Computed values

rev-vdW-DF2 run on SiO₂(101) (α-cristobalite, 4.9 single silanols/nm²), band of the O-H stretch of hydrogen-bonded OH bonded to Hf and Si (one mode per cell) at the reacting site after the step O-Hf(C5H5)(OH)2* + H2O → O-Hf(OH)3* + CpH (earlier: HfCp(NMe2)3 binds at O-H and loses NMe2 as HNMe2, then H2O replaces the grafted group's NMe2 with OH, releasing HNMe2 (twice)), 1.6 nm² surface cell (remark: not checked against measurements; the product may have lower forms) finished: infrared intensity I⊥ (per cell, field perpendicular to the surface plane) = 160 km/mol